Computed values

Measurements on CoSi2 (Fm-3m) find a work function of 4.55 eV (polycrystal). CaF2-type cobalt disilicide(111) (12.3 Å thick) was studied in WC, where its work function Φ equals 4.98 eV.